Simulation summary

Ca3YHf2As6 (space group C2/m), (010) surface, 5.9 Å film by HSEsol → workfunction 4.56 eV
CuNZr3 (space group Cmcm) by r2SCAN → unit cell dimension a 3.332 Å, length of lattice vector b 11.22 Å, c-axis lattice parameter 8.861 Å, density 7.042 g/cm^3, average nearest-neighbor distance 2.362 Å, mean nearest-neighbour (NN) distance of nitrogen for a coordination number of 6 2.274 Å
Co3FeNi8 (space group P-31m) by LDA (remark: doubtful: it includes the strain energy of another functional's geometry) → formation enthalpy -0.01 eV per atom
Cu4Ni4Rh (space group I4/mmm) by PBEsol → softest optical mode frequency at q = 0 (negative if unstable) 153.3 cm-1
LaYGe3 (space group Cmcm), (001) surface, 4.0 Å film by PBEsol → workfunction 3.84 eV
BaRu2Sb2 (space group Fmmm) by HSE06 → computed bandgap 0.00 eV
Cd3SSe3Zn (space group Pm), neutral zinc vacancy (V_Zn), 32-atom supercell by HSE06 (remark: doubtful: the run may have ended in a false, metastable or unconverged electronic or spin state) → computed width of the largest electronic gap close to EF 1.844 eV, computed energy separation between the highest filled and lowest empty states 0.000 eV
CdHg3Te5Zn (space group Cm), neutral mercury vacancy (V_Hg) (site 1 of 3), relative to the pure elements, supercell of 30 atoms by r2SCAN (remark: doubtful) → formation energy E_f 1.49 eV
D024 TiPd3 (space group P63/mmc), Fe substituting for Ti (site 2 of 2), 1 in 12 by r2SCAN → ΔE_sub 1.69 eV
(0 0 1) MnO5Se2 surface (space group C2/c), d_slab = 5.1 Å by LDA → largest on-site spin moment 4.777 μB
IrNb4Ru5 (space group P-1) by PET-OMAD-S (machine-learned potential) (remark: without LO-TO splitting) → maximum zone-center phonon frequency (no LO-TO splitting) 246 cm-1
Au2Cu3Pt2 (space group P-1), neutral copper-on-gold antisite (Cu_Au), relative to the pure elements, supercell of 28 atoms by HSE06 (remark: doubtful: it includes the strain energy of another functional's geometry) → formation energy E_f -0.28 eV
(0001) Al2Ga2Rh3 surface (space group R-3m), d_slab = 20.2 Å by r2SCAN → density of electronic states g(E) within roughly 0.2 eV on either side of the Fermi level 0.459 states/eV per atom
RaCd2P2 (space group P-3m1) by PBEsol → compression modulus 56 GPa
AlBaMgPt2 (space group I-4m2) by PBEsol → density of electronic states g(E) within roughly 0.4 eV on either side of the Fermi level 0.445 states/eV per atom
O2Sn3Sr9 (space group P-3m1), calcium substitutional on strontium (Ca_Sr) (14-fold site), x_Ca = 11.1% by HSE06 → computed width of the largest electronic gap close to EF 0.300 eV, computed energy separation between the highest filled and lowest empty states 0.300 eV